Calculated properties

Task: estimate the DFT (LDA) result for cabriite (SnCuPd2) (4 GPa) (remark: doubtful: it includes the strain energy of another functional's geometry).
Answer: enthalpy with the P4/mmm phase taken as zero 30.96 meV/atom